Crystal  Symmetry  System  Method  Remark  Result
the reaction CF3C(O)2CHC(CF3)O* → CHC(CF3)O* + CF3C(O)O* on Ru(0001)  -  -  rev-vdW-DF2  not checked against measurements  reaction energy at infinite separation of the adsorbed species -0.71 eV
short-circuited Pt(001)/BaTiO₃(001)/Pt(001) capacitor with a tetragonal P4mm film  -  9 cation planes thick, ending in BaO, fcc Pt strained to fit the film, abrupt single-domain model  RPBE on r²SCAN+rVV10 geometries  not checked against measurements; the film is so thin that its interfaces distort its middle  normal component of the electric field within the film (negative if directed against the polarisation) 1.3 MV/cm
low-cristobalite SiO₂(101) carrying 4.9 surface-bound Cl per nm²  -  inhibitor layer of aniline (bound by aniline + Cl* → C6H6N* + HCl), 1.63 nm² cell  ωB97M-V//r²SCAN+rVV10  r2SCAN+rVV10 missed its lab check on layers' densities and losses; this layer may not form  mean reaction energy of the molecules added between 0 and 0.6 per nm² 0.02 eV; mean reaction energy of the molecules added between 0.6 and 1.2 per nm² -0.10 eV; mean reaction energy of the molecules added between 1.2 and 1.8 per nm² -0.17 eV; mean reaction energy of the molecules added between 1.8 and 2.5 per nm² -0.18 eV; mean reaction energy of the molecules added between 2.5 and 3.1 per nm² 0.02 eV; mean reaction energy of the molecules added between 3.1 and 3.7 per nm² -0.34 eV
a-Al₂O₃ slab with 7.2 surface OH per nm²  -  reaction [C6H6N]* + Mo(MeCp)(CO)2(NO) → [C6H6N]Mo(MeCp)(CO)(NO)* + CO (Mo(MeCp)(CO)2(NO) = dicarbonyl(methylcyclopentadienyl)(nitrosyl)molybdenum) at a full inhibitor layer of aniline (bound by aniline + OH* → C6H6N* + H2O; 4.5 per nm²), less one molecule per cell,, 1.11 nm² cell, gas at 10 Pa  transition-state theory on optB88-vdW//r²SCAN+rVV10  not checked against measurements; an unconfirmed saddle; one patch of a glass that a learned potential made; the slab has a lower form; with estimated vibrations  log₁₀ of the net reaction rate per surface site (s⁻¹) at 150 °C, side reactions ignored -19.8; log₁₀ of the net reaction rate per surface site (s⁻¹) at 250 °C, side reactions ignored -16.5; log₁₀ of the net reaction rate per surface site (s⁻¹) at 350 °C, side reactions ignored -14.3
sinoite (disilicon dinitride oxide)  -  Va_Si–Va_N center, in its lowest form at each charge  DD-r²SCAN  not checked against measurements  (1+/0) charge transition level above the VBM 1.78 eV; pressure coefficient of the (+1/0) charge transition level with respect to the valence band edge 1 meV/GPa; pressure coefficient of the (+1/0) transition level relative to the conduction band, as depth below the CBM 62 meV/GPa
free pair of neutral magnesium and molybdenum atoms  -  lowest electronic state found  scalar-relativistic r²SCAN  -  HOMO energy at 1.8 Å -3.38 eV; HOMO energy at 2 Å -3.03 eV; HOMO energy at 2.2 Å -3.70 eV; HOMO energy at 2.4 Å -3.80 eV; HOMO energy at 2.6 Å -3.91 eV; HOMO energy at 2.8 Å -4.01 eV
free pair of neutral fluorine and zirconium atoms  -  lowest electronic state found, the interaction energy over the bare nuclei's repulsion  scalar-relativistic r²SCAN  not checked against measurements  screening function at an interatomic distance of 0.45 Å 0.0865; screening function at an interatomic distance of 0.5 Å 0.0718; screening function at an interatomic distance of 0.6 Å 0.0491; screening function at an interatomic distance of 0.7 Å 0.0324
Hf₀.₅Zr₀.₅O₂ in the tetragonal P42/nmc structure with Y replacing 6.25% of the cations, charge-balanced by vacancies on 1.56% of the O sites  -  clamped to the polar phase's (111) plane at -3% biaxial strain, in its own lowest orientation, one quasi-random Hf15Zr15Y2O63 cell  LDA  not checked against measurements; the tetragonal cell is distorted, and is tetragonal only on average  shortest edge length of the pseudo-cubic unit cell 5.032 angstrom; intermediate edge length of the pseudocubic cell 5.048 angstrom; max(apc, bpc, cpc) 5.120 angstrom
SiF₃CH₃(ads) → SiF₂CH₃(ads) + F(ads) on Si-terminated C54-phase TiSi₂(111)  -  -  harmonic transition-state theory on optB88-vdW//rev-vdW-DF2  the same calculation in rev-vdW-DF2 missed its lab check on barriers  log10 of the forward rate constant in s⁻¹ at 200 °C 1.5; log10 of the forward rate constant in s⁻¹ at 300 °C 3.3; log10 of the forward rate constant in s⁻¹ at 400 °C 4.5; base-10 logarithm of the per-site reverse rate constant in s⁻¹ at 300 °C and unit coverages 5.4; base-10 logarithm of the reactive sticking coefficient at 300 °C -9.4
HfO₂(1̄11) (monoclinic, hydroxylated, 2.3 terminal OH nm⁻² + 2.3 bridging OH nm⁻²)  -  C atom (in C5H6HfO; bonded to H, 2 C and Hf; one of 5 alike) of the adsorbed product of the step (O)2Hf(C5H5)(NMe2)* + H2O → (O)2Hf(C5H5)(OH)* + HNMe2 (earlier: HfCp(NMe2)3 binds at O-H and loses NMe2 as HNMe2, then the grafted group loses NMe2 as HNMe2 to another O-H), coverage 0.76 per nm²  HSE06 ΔSCF on r²SCAN+rVV10 geometries  its lab check passed, but had no case like this; the product may have lower forms  C 1s XPS binding energy referred to the vacuum level of the surface before adsorption and calibrated to a single measured peak 289.85 eV
hexagonal LiAuSn  P6₃/mmc  r2SCAN structure  LAK  -  mean Fermi velocity vF 11.8 ×10⁵ m/s
Si vacancy near the interface of coherently strained Si₀.₇₅Ge₀.₂₅ on a Si(001) substrate  -  3.4 Å into the Si from interface 1, at a site bonded to 4 Si  TASK  one site in one model; shallow levels aren't counted; a nearby site is lower; a lower state of another sort isn't counted  stable charge state at the VBM of Si₀.₇₅Ge₀.₂₅ 0.00 e; favored charge state under n-type-limit conditions, EF = EC of Si₀.₇₅Ge₀.₂₅ -2 e